Computed values

Compound & System & Method & Remark & Result \\
\hline
amorphous In-Ga mixed oxide with a molar In-to-Ga ratio of 1:5 & O atom (bonded to 1 In and 2 Ga at 1.90 to 2.26 Å), defect-free, quenched sample 4 & DFT (r2SCAN) & such values missed their lab check; a learned potential made the glass & oxygen-17 quadrupolar coupling C_Q 1.80 MHz; ηQ 0.63 \\
amorphous oxide with a metal composition of In:Ga:Zn = 2:3:1 & O atom (bonded to 1 In and 2 Ga at 1.82 to 2.18 Å), defect-free, quenched sample 6 & HSE06 on r2SCAN geometries & such values missed their lab check; a learned potential made the glass & oxygen-17 quadrupolar coupling C_Q 3.91 MHz \\
amorphous oxide with a metal composition of In:Ga:Zn = 5:1:3 & O atom (bonded to 1 In, 1 Ga and 2 Zn; 3.17 Å from the defect) at an O vacancy (charge 0; the missing O was bonded to 2 In and 2 Zn; nearest metals Zn at 1.6 Å, Zn at 1.7 Å, In at 2.0 Å, In at 2.3 Å and Ga at 3.3 Å) & DFT (r2SCAN) & such values missed their lab check; a learned potential made the glass; the structure isn't a minimum in HSE06 & oxygen-17 quadrupolar coupling C_Q -2.04 MHz; ηQ 0.48 \\
amorphous Ga-Zn oxide (Ga:Zn = 1:5) & O atom (bonded to 1 Ga and 3 Zn; 3.90 Å from the defect) at interstitial H (charge -1; as a hydroxyl; nearest metals Zn at 2.5 Å, Zn at 2.5 Å, Zn at 2.6 Å, Zn at 2.6 Å and Zn at 2.9 Å) & LAK on r2SCAN geometries & such values missed their lab check; a learned potential made the glass; it may ionize in a larger cell; metals trap two of the electrons, and in HSE06 such forms are almost never as stable as charge +1; includes a lasting rearrangement of the glass & oxygen-17 quadrupolar coupling C_Q -2.60 MHz \\
amorphous In-Zn oxide (In:Zn = 1:5) & O atom (bonded to 4 Zn at 1.95 to 2.11 Å), defect-free, quenched sample 5 & HSE06 on r2SCAN geometries & such values missed their lab check; a learned potential made the glass & oxygen-17 quadrupolar coupling C_Q 3.46 MHz \\
amorphous In₂O₃ (a-In₂O₃) & O atom (bonded to 4 In; 2.74 Å from the defect) at an O vacancy (charge 0; the missing O was bonded to 4 In; nearest metals In at 1.9 Å, In at 2.0 Å, In at 2.4 Å, In at 2.5 Å and In at 3.6 Å) & HSE06 on r2SCAN geometries & such values missed their lab check; a learned potential made the glass; it may ionize in a larger cell; the sign means little, as η is near 1 & oxygen-17 quadrupolar coupling C_Q -1.84 MHz \\
amorphous In-Ga mixed oxide with a molar In-to-Ga ratio of 1:1 & O atom (neighbours Ga at 1.85 Å (which has 4 O), In at 2.15 Å (5 O), In at 2.22 Å (6 O), In at 2.23 Å (5 O); 1.47 Å from the defect) at an O vacancy (charge +2; the missing O was bonded to 3 In and 1 Ga; nearest metals In at 2.0 Å, In at 2.1 Å, Ga at 2.3 Å, In at 2.5 Å and Ga at 3.3 Å) & LAK on r2SCAN geometries & such values missed their lab check; a learned potential made the glass & oxygen-17 quadrupolar coupling C_Q 1.48 MHz; ηQ 0.43 \\
amorphous oxide with a metal composition of In:Ga:Zn = 3:2:1 & O atom (bonded to 1 In and 2 Ga; 3.90 Å from the defect) at interstitial H (charge -1; as H on metal; nearest metals In at 1.8 Å, In at 1.9 Å, Ga at 2.9 Å, Ga at 3.0 Å and Ga at 3.1 Å) & HSE06 on r2SCAN geometries & such values missed their lab check; a learned potential made the glass; usually not the lowest form at this charge; includes a lasting rearrangement of the glass; the sign means little, as η is near 1 & oxygen-17 quadrupolar coupling C_Q 4.84 MHz \\
amorphous oxide with a metal composition of In:Ga:Zn = 4:1:1 & O atom (bonded to 3 In at 2.04 to 2.22 Å), defect-free, quenched sample 7 & DFT (r2SCAN) & such values missed their lab check; a learned potential made the glass & oxygen-17 quadrupolar coupling C_Q 5.07 MHz; ηQ 0.38 \\
amorphous oxide with a metal composition of In:Ga:Zn = 1:4:1 & O atom (bonded to 1 In and 2 Ga at 1.82 to 2.21 Å), defect-free, quenched sample 8 & HSE06 on r2SCAN geometries & such values missed their lab check; a learned potential made the glass & oxygen-17 quadrupolar coupling C_Q 5.13 MHz \\
amorphous oxide with a metal composition of In:Ga:Zn = 3:1:1 & O atom (bonded to 2 In and 2 Zn; 3.08 Å from the defect) at an O vacancy holding one H (charge -1; as H on metal; the missing O was bonded to 2 In and 2 Zn; nearest metals Zn at 1.7 Å, In at 2.2 Å, Zn at 2.3 Å, In at 2.6 Å and Zn at 3.7 Å) & DFT (r2SCAN) & such values missed their lab check; a learned potential made the glass; it may ionize in a larger cell; metals trap two of the electrons, and in HSE06 such forms are almost never as stable as charge +1 & oxygen-17 quadrupolar coupling C_Q 3.52 MHz; ηQ 0.78 \\
amorphous Ga-Zn oxide (Ga:Zn = 1:1) & O atom (bonded to 1 Ga and 2 Zn at 1.80 to 1.94 Å) (the lower in coupling of 2 such), defect-free, quenched sample 7 & HSE06 on r2SCAN geometries & such values missed their lab check; a learned potential made the glass & oxygen-17 quadrupolar coupling C_Q 3.92 MHz \\
amorphous Ga-Zn mixed oxide with a molar Ga-to-Zn ratio of 5:1 & O atom (bonded to 3 Ga; 3.33 Å from the defect) at interstitial H (charge -1; as a hydroxyl; nearest metals Ga at 2.4 Å, Zn at 2.5 Å, Zn at 2.5 Å, Ga at 2.6 Å and Ga at 2.7 Å) & LAK on r2SCAN geometries & such values missed their lab check; a learned potential made the glass; metals trap two of the electrons; includes a lasting rearrangement of the glass & oxygen-17 quadrupolar coupling C_Q 6.14 MHz \\
amorphous In-Zn mixed oxide with a molar In-to-Zn ratio of 5:1 & O atom (bonded to 3 In and 1 Zn; 2.68 Å from the defect) at an O vacancy with one H 2.3 Å away (charge -1; as H on metal; the missing O was bonded to 1 In and 2 Zn; the metals nearest to the vacant site are Zn at 1.5 Å, Zn at 1.6 Å, In at 1.8 Å, In at 3.0 Å and In at 3.7 Å) & LAK on r2SCAN geometries & such values missed their lab check; a learned potential made the glass; it may ionize in a larger cell; metals trap two of the electrons, and in HSE06 such forms are almost never as stable as charge +1 & oxygen-17 quadrupolar coupling C_Q -2.05 MHz \\
amorphous In-Ga oxide (In:Ga = 1:2) & O atom (bonded to 1 In and 3 Ga; to 1 In and 2 Ga without the defect; 2.65 Å from the defect) at an O vacancy (charge +2; the missing O was bonded to 3 Ga; nearest metals Ga at 1.8 Å, Ga at 2.1 Å, Ga at 2.8 Å, In at 3.1 Å and Ga at 3.5 Å) & LAK on r2SCAN geometries & such values missed their lab check; a learned potential made the glass; the sign means little, as η is near 1 & oxygen-17 quadrupolar coupling C_Q -1.78 MHz \\
amorphous oxide with a metal composition of In:Ga:Zn = 1:2:1 & O atom (bonded to 1 In, 1 Ga and 2 Zn; 2.81 Å from the defect) at an O vacancy holding one H (charge +1; as H on metal; the missing O was bonded to 2 In and 1 Ga; nearest metals Ga at 1.9 Å, In at 2.3 Å, In at 2.3 Å, Zn at 3.0 Å and In at 3.7 Å) & HSE06 on r2SCAN geometries & such values missed their lab check; a learned potential made the glass & oxygen-17 quadrupolar coupling C_Q 4.06 MHz \\